Computed values

r²SCAN gives a Si dangling bond (backed by three O) with added H near the interface of SiO2 on Si(001) (model 3) (3.6 Å into the amorphous SiO2 from interface 2) (remark: one site in one model; this method missed its lab check) a Si-H bond length (charge state 0) of 1.466 Å, a harmonic Si-H stretch wavenumber (charge state 0) of 2301 cm-1, an anharmonic Si-H stretch wavenumber (charge state 0) of 2235 cm-1, a harmonic Si-D stretch wavenumber (charge state 0) of 1656 cm-1 and an anharmonic Si-D stretch wavenumber (charge state 0) of 1621 cm-1.